{"formula": "Fe₂MoO₄", "sg": "C2/m, no. 12", "xc": "r2SCAN+U", "remark": "without LO-TO splitting", "top zone-centre optical mode [1/cm]": 673}